formula	system	method	remark	result
CHCHCHCHC/Ir(111) adsorption system	-	rev-vdW-DF2	this method missed its lab check	ΔE_form (ref. CH₄(g) and H₂(g)) 4.00 eV
CHCHCHCHCH/Ru(0001) adsorption system	-	r²SCAN+rVV10//rev-vdW-DF2	the same calculation in rev-vdW-DF2 missed its lab check	ΔE_form (ref. CH₄(g) and H₂(g)) 3.78 eV
substitutional fluorine impurity (F_O) in amorphous In-Ga-Zn-O of composition In:Ga:Zn = 5:1:6	oxygen position formerly bound to gallium (1.84 Å) and indium (2.06, 2.16 Å), electron chemical potential at the CBM, atomic references ½F₂ and ½O₂	r²SCAN	a learned potential made the glass; not checked against measurements; one site in one model; includes a lasting rearrangement of the glass	E^f (q = +1) -1.20 eV
one N atom replacing one O atom in amorphous In-Ga oxide (In:Ga atomic ratio 2:1)	oxygen position formerly bound to gallium (1.81 Å) and indium (2.14, 2.28 Å), electron chemical potential at the CBM, atomic references ½N₂ and ½O₂	HSE	a learned potential made the glass; not checked against measurements, and a related check on crystals missed; a single hole may be bound too weakly; one site in one model	E^f (q = 0) 4.40 eV
Ti(CH₂)(CH₃) on Al-terminated Al₃Ti(110)	-	RPBE//rev-vdW-DF2	the same calculation in rev-vdW-DF2 missed its lab check	formation energy relative to Ti(s), CH₄(g) and H₂(g) 1.63 eV
SiCl/Rh(211) adsorption system	-	rev-vdW-DF2	this method missed its lab check	formation energy relative to SiH₄(g), HCl(g) and H₂(g) -3.66 eV
single water molecule incorporated molecularly or as two hydroxyl groups in amorphous indium gallium zinc oxide (In:Ga:Zn = 10:1:1)	at a site beside a void where it rests at charge 0 as two hydroxyls, with O bonded to In at 2.18 Å, In at 2.29 Å, In at 2.45 Å, and O bonded to Zn at 2.07 Å, In at 2.29 Å, In at 2.44 Å, Fermi level at the conduction band minimum, against water vapour	HSE	a learned potential made the glass; not checked against measurements, and a related check on crystals missed; without dispersion; one site in one model; includes a lasting rearrangement of the glass	E^f (q = 0) -1.21 eV
CH3CH2CH adsorbed on Si-terminated PtSi(011) (axes b < a < c)	-	RPBE//rev-vdW-DF2	the same calculation in rev-vdW-DF2 missed its lab check	ΔE_form (ref. CH₄(g) and H₂(g)) 2.98 eV
Ir(CH2CHCH2)(CO)2 adsorbed on Si-terminated IrSi(011) (axes b < a < c)	-	RPBE//rev-vdW-DF2	the same calculation in rev-vdW-DF2 missed its lab check	E_form using solid Ir and CH₄, H₂O and H₂ gases as references 6.54 eV
substitutional N at the O site in low-density amorphous InGaZnO₄ (ρ = 5.24 g/cm³)	in place of an O atom that was bonded to Zn at 2.02 and 2.04 Å and In at 2.22 and 2.23 Å, Fermi level at the bottom of the conduction band, with 1/2 N₂ and 1/2 O₂ as references	HSE	a learned potential made the glass; not checked against measurements, and a related check on crystals missed; a single hole may be bound too weakly; one site in one model	E^f (q = 0) 4.84 eV
O adatom on Mo(321)	-	RPBE//rev-vdW-DF2	the same calculation in rev-vdW-DF2 missed its lab check	ΔE_form (ref. H₂O(g) and H₂(g)) -1.43 eV
adsorbed SiHCl₂ on CoSi(100) (mixed Co/Si termination, Co precoverage 20.5 nm⁻²)	1.17 nm² surface supercell	optB88-vdW//rev-vdW-DF2	the same calculation in rev-vdW-DF2 missed its lab check on clean surfaces; an adsorbed state may be short-lived	formation energy relative to HCl(g), SiH₄(g) and H₂(g) -3.76 eV; change in adsorption energy relative to the clean surface (positive = weaker binding) -0.77 eV